cubic lanthanum dihydride | rev-vdW-DF2 | elastic constant C44: 49.18 GPa | Poisson's ratio (Hill average): 0.291 | longitudinal speed of sound in a polycrystal: 4.704 km/s | transverse speed of sound in a polycrystal: 2.556 km/s | elastic Debye temperature: 344.5 K; vs lab value: Debye temperature = 243 K
trigonal C5Si4Sn [P3m1] | PET-OMAD-S (machine-learned potential) | elastic constant C44: 119.0 GPa
tetragonal Al3As2P [I-4m2] | GFN1-xTB (tight binding) | elastic constant C44: 41.26 GPa | Poisson's ratio (Hill average): 0.300 | Vickers hardness (empirical estimate): 4.733 GPa | longitudinal speed of sound in a polycrystal: 5.714 km/s | transverse speed of sound in a polycrystal: 3.052 km/s | elastic Debye temperature: 364.9 K
cubic AuBi2 [Fm-3m] | PBE | elastic constant C44: 3.19 GPa | Poisson's ratio (Hill average): 0.451 | longitudinal speed of sound in a polycrystal: 2.523 km/s | transverse speed of sound in a polycrystal: 0.752 km/s | elastic Debye temperature: 82.51 K
trigonal Al3AsPSb [P3m1] | MACE-MPA-0 (machine-learned potential) | elastic constant C44: 28.65 GPa | Poisson's ratio (Hill average): 0.310 | Vickers hardness (empirical estimate): 4.746 GPa | longitudinal speed of sound in a polycrystal: 5.686 km/s | transverse speed of sound in a polycrystal: 2.985 km/s | elastic Debye temperature: 343.6 K
CdZn2Te3 [P3m1] | Stillinger-Weber (force field) | elastic constant C44: 16.99 GPa | Poisson's ratio (Hill average): 0.318 | longitudinal speed of sound in a polycrystal: 3.664 km/s | transverse speed of sound in a polycrystal: 1.892 km/s | elastic Debye temperature: 202.7 K
trigonal AsCd2Cl [P3m1] | PET-OMAD-S+D3(BJ) (machine-learned potential) | elastic constant C44: 5.61 GPa | Poisson's ratio (Hill average): 0.383
cubic dicobalt phosphide (Co2P) [Fm-3m] | PBEsol | elastic constant C44: 94.13 GPa | Poisson's ratio (Hill average): 0.295 | longitudinal speed of sound in a polycrystal: 7.357 km/s | transverse speed of sound in a polycrystal: 3.964 km/s | elastic Debye temperature: 591.9 K
hexagonal HfN2Zr [P-6m2] | PET-OMat-S (machine-learned potential) | elastic constant C44: 113.3 GPa | Poisson's ratio (Hill average): 0.253 | longitudinal speed of sound in a polycrystal: 6.404 km/s | transverse speed of sound in a polycrystal: 3.684 km/s | elastic Debye temperature: 533.0 K
MgHg2STe2 [P3m1] | r2SCAN | elastic constant C44: 12.14 GPa | Poisson's ratio (Hill average): 0.361 | longitudinal speed of sound in a polycrystal: 3.112 km/s | transverse speed of sound in a polycrystal: 1.450 km/s | elastic Debye temperature: 154.0 K
Cu3Au-type Ni3Pt | PBEsol | elastic constant C44: 143.2 GPa | largest spin moment on one atom: 0.724 μB | Poisson's ratio (Hill average): 0.309 | longitudinal speed of sound in a polycrystal: 5.342 km/s | transverse speed of sound in a polycrystal: 2.810 km/s | elastic Debye temperature: 412.3 K
Al4P3As [R3m] | MACE-MPA-0 (machine-learned potential) | elastic constant C44: 36.98 GPa | Poisson's ratio (Hill average): 0.305 | Vickers hardness (empirical estimate): 6.334 GPa | longitudinal speed of sound in a polycrystal: 7.459 km/s | transverse speed of sound in a polycrystal: 3.950 km/s | elastic Debye temperature: 474.2 K
tetragonal AsCu6P [P4/mmm] | PET-OMAD-S (machine-learned potential) | elastic constant C44: 35.65 GPa
Mg2ZrTiO6 [P4/mmm] | MACE-MPA-0 (machine-learned potential) | elastic constant C44: 43.40 GPa
Zr3S5Se [P3m1] | PET-OMAD-S+D3(BJ) (machine-learned potential) | elastic constant C44: 20.17 GPa | Poisson's ratio (Hill average): 0.225
tetragonal strontium aluminum niobate (Sr2AlNbO6) [P4/mmm] | SevenNet-l3i5 (machine-learned potential) | elastic constant C44: 96.30 GPa
tetragonal AlAs2Ga2N [I-4m2] | PBE+D4 (remark: doubtful) | elastic constant C44: 52.94 GPa | Poisson's ratio (Hill average): 0.281 | Vickers hardness (empirical estimate): 6.967 GPa | longitudinal speed of sound in a polycrystal: 5.553 km/s | transverse speed of sound in a polycrystal: 3.064 km/s | elastic Debye temperature: 383.7 K
wurtzite gallium antimonide | PBEsol | elastic constant C44: 23.73 GPa
TaCrN2 [P3m1] | MACE-MPA-0 (machine-learned potential) | elastic constant C44: 66.97 GPa | Poisson's ratio (Hill average): 0.353 | longitudinal speed of sound in a polycrystal: 5.540 km/s | transverse speed of sound in a polycrystal: 2.643 km/s | elastic Debye temperature: 397.7 K
trigonal InN3ScY [P3m1] | SevenNet-l3i5 (machine-learned potential) | elastic constant C44: 78.32 GPa | Poisson's ratio (Hill average): 0.289 | longitudinal speed of sound in a polycrystal: 6.979 km/s | transverse speed of sound in a polycrystal: 3.804 km/s | elastic Debye temperature: 535.3 K
rock-salt GeC [Fm-3m] | GFN1-xTB (tight binding) | elastic constant C44: 114.8 GPa | Poisson's ratio (Hill average): 0.233 | longitudinal speed of sound in a polycrystal: 6.809 km/s | transverse speed of sound in a polycrystal: 4.017 km/s | elastic Debye temperature: 602.5 K
rhombohedral Cl3Ge2N3Zn2 [R3] | PET-OMAD-S (machine-learned potential) | elastic constant C44: 7.22 GPa | Poisson's ratio (Hill average): 0.350
hexagonal Ag3BiCa3P2 [P-6] | PET-OMat-S (machine-learned potential) | elastic constant C44: 31.63 GPa | Poisson's ratio (Hill average): 0.268 | longitudinal speed of sound in a polycrystal: 4.031 km/s | transverse speed of sound in a polycrystal: 2.270 km/s | elastic Debye temperature: 266.3 K
tetragonal C2Fe3Ga2Mo3 [P-4m2] | MACE-MPA-0 (machine-learned potential) | elastic constant C44: 77.85 GPa
wurtzite mercury telluride, in the CdTe lattice | PET-OMat-S (machine-learned potential) | elastic constant C44: 10.45 GPa | Poisson's ratio (Hill average): 0.331 | longitudinal speed of sound in a polycrystal: 2.559 km/s | transverse speed of sound in a polycrystal: 1.287 km/s | elastic Debye temperature: 129.7 K; vs lab value: unstrained HgTe (F-43m): Poisson's ratio = 0.35 (290 K, Hill average from single-crystal stiffnesses), longitudinal speed of sound = 2.76 km/s (298 K), Debye temperature = 142.8 K (from elastic constants, limit T to 0 K)
trigonal Mo3Pt2RuSi3 [P3m1] | PET-OMat-S (machine-learned potential) | elastic constant C44: 21.86 GPa
delta1-molybdenum mononitride | PET-OMAD-S (machine-learned potential) | elastic constant C44: 99.91 GPa
Ba2TiWO6 [P4/mmm] | SevenNet-l3i5 (machine-learned potential) | elastic constant C44: 66.56 GPa | Poisson's ratio (Hill average): 0.303 | longitudinal speed of sound in a polycrystal: 5.883 km/s | transverse speed of sound in a polycrystal: 3.127 km/s | elastic Debye temperature: 433.1 K
trigonal AlAsGaSb [P3m1] | PET-MAD-S 1.6 (machine-learned potential) | elastic constant C44: 27.67 GPa | Poisson's ratio (Hill average): 0.258 | Vickers hardness (empirical estimate): 4.901 GPa | longitudinal speed of sound in a polycrystal: 4.623 km/s | transverse speed of sound in a polycrystal: 2.640 km/s | elastic Debye temperature: 294.2 K
InGaSe2 [P-3m1] | PET-OMAD-S+D3(BJ) (machine-learned potential) | elastic constant C44: 11.90 GPa | Poisson's ratio (Hill average): 0.281
rhombohedral GaO3Sc [R32] | SevenNet-l3i5 (machine-learned potential) | elastic constant C44: 66.64 GPa
Al3N2P [P3m1] | PET-OMat-S (machine-learned potential) | elastic constant C44: 77.56 GPa